When the (1 0 0) surface plane of tetragonal In4SbSe3 in I4/mmm (slab thickness = 11.8 Å) is calculated with r2SCAN, the average nearest-neighbor distance ⟨dNN⟩ is 2.859 Å, the distance between the top and bottom atomic planes of the slab is 9.588 Å and the shortest interatomic contact is 2.794 Å.